Calculated properties

* BaIn$_3$Bi$_2$(001) surface [No. 12], film 7.9 angstroms in thickness: PET-OMat-S (machine-learned potential) surface formation energy 0.2 J/m2